When a (010)-oriented LiCaN surface (space group Pnma, No. 62) (slab thickness = 5.4 Å) is calculated with HSE06@PBE, the ionization potential is 4.02 eV. When a (11-20)-oriented Ge$_3$Si surface (space group R3m, No. 160) (H-terminated 6.0 Å slab) is calculated with MS2, the electron affinity is 3.07 eV.